First-principles data

| Compound | Case | Method | Remark | Total spin moment in charge state +1 [μ_B] | Shortest bond length of the F atom, to Si, charge state +1 [Å] | Intrinsic atomic orbital (IAO) partial charge of F in charge state +1 [e] |
|---|---|---|---|---|---|---|
| O vacancy with added F near the interface of SiO₂ on the polar faces of 4H-SiC | depth 2.6 Å in a-SiO₂ from interface 1, on Si-face 4H-SiC (0001) | HSE06 hybrid DFT | one site in one model | 0.00 | 1.745 | -0.45 |